Computed values

Q: What does r²SCAN give for Cs2Mn3Te4 (Ibam)?
A: The minimal coincident interface area (MCIA) with Fe(001) at 2% tolerance is 82 Å².